{"formula": "MnPdSn", "sg": "F-43m, No. 216", "xc": "r2SCAN+rVV10", "net magnetic moment μ [Bohr magnetons per atom]": 1.3}